compound  case  method  remark  height of its centre of mass above the sheet's mid-plane [Å]  radial distance of the mass center from the surface normal through the defect center [Å]  angle between the line from the molecule's F to its H and the normal that points away from the sheet [degrees]  Bader charge of the molecule [e]  distance between the closest pair of molecule H and sheet S atoms [Å]  distance between the closest pair of molecule F and sheet Mo atoms [Å]
one HF molecule on free-standing monolayer 1H-MoS2 with a vacancy of one Mo and three of its S neighbours (cut from the upper face)  in its physisorption well on the upper side  r²SCAN+rVV10  the defect has reconstructed, with an atom moved to another site; the molecule can also react with the sheet  2.72  1.84  83  -0.04  2.50  3.40